DFT results

Compound & Case & Method & Remark & Bader net charge q$_B$ of Mn at the top of the migration barrier [e] & Total spin magnetic moment at the top of the migration barrier [Bohr magnetons] & d$_{NN}$(Mn) at the migration transition state [angstrom] & Saddle-point strain energy of the amorphous network during migration [eV] \\
\hline
added Mn atom in a-SiN:H (H content 20 at.%) & charge: 0, configurational average over supercells & r2SCAN meta-GGA & the glass is a bond-switching model & 1.29 & 5 & 1.80 & 6.07 \\